Simulation summary

Crystal; Symmetry; System; Theory; Remark; Result
rhombohedral AlLaO3; #167; Re incorporated on the Al sublattice (ReAl); HSE06; -; "nearest-neighbour Re–O distance, charge state +1 1.98 angstrom; Re dopant offset from the lattice site at q = +1 0.00 angstrom; nearest-neighbour Re–O distance, charge state 0 2.02 angstrom; Re dopant offset from the lattice site at q = 0 0.00 angstrom; nearest-neighbour Re–O distance, charge state -1 2.05 angstrom; Re dopant offset from the lattice site at q = -1 0.00 angstrom"
lead zirconium titanium oxide Pb2ZrTiO6; #160; Re incorporated on the Pb sublattice (RePb), lattice site of multiplicity 3 and Wyckoff letter a, bonded to 9 O, bond lengths averaging 2.77 Å; r2SCAN; this charge state isn't settled; "nearest-neighbour Re–O distance, charge state +4 1.68 angstrom; Re dopant offset from the lattice site at q = +4 0.99 angstrom; nearest-neighbour Re–O distance, charge state +2 1.90 angstrom; Re dopant offset from the lattice site at q = +2 0.84 angstrom; nearest-neighbour Re–O distance, charge state 0 2.02 angstrom; Re dopant offset from the lattice site at q = 0 1.41 angstrom"